Calculations on oxygen vacancy near the a-Y2O3/a-SiO2 interface (1.3 Å into the amorphous Y2O3 from interface 1, at a site bonded to 4 Y) with TASK (remark: one site in one model; the same calculation in HSE06 missed its lab check) yield an ε(+1/0) − E_VBM, a-Y2O3 of 3.83 eV.